- BaAl2S4 (I422): r2SCAN+rVV10 me* 0.69 m₀
- InMgSr3 (No. 63): r²SCAN shortest Sr–In distance 3.53 angstrom, shortest Sr–Mg distance 3.54 angstrom
- U2PS (No. 166): r²SCAN saturation magnetization 0.69 T, spin polarisation at the Fermi level 8 %
- C3H10Mn2N2Se2 (No. 36): r2SCAN+rVV10 electron effective mass for density of states calculations 3.9 m₀, effective density of states in the conduction band at 300 K 1.9e+20 per cm³, gap to the next-higher conduction band in the same spin channel 0.24 eV, valence-band hole effective mass 8.9 m₀, hole DOS mass mdh 15 m₀, hole effective density of states (Nv) at 300 K 1.5e+21 per cm³
- Bi2Au2Ag3 (No. 12): r²SCAN enthalpy of formation 0.06 eV per atom
- SnPd8Sb2 (No. 12), 119Sn Mössbauer effect: r²SCAN δ(Sn) relative to CaSnO3 or SnO2 1.53 mm/s, quadrupolar splitting for Sn 0.81 mm/s, principal EFG component Vzz at the Sn site -9.55 ×10²¹ V/m², Sn quadrupolar asymmetry parameter ηQ 0.34
- AlV3O9 (C2/c): r²SCAN bulk modulus 50 GPa
- LiSrCoF6 (P21/c): r2SCAN+U b-axis hole mass mh,b 41 m₀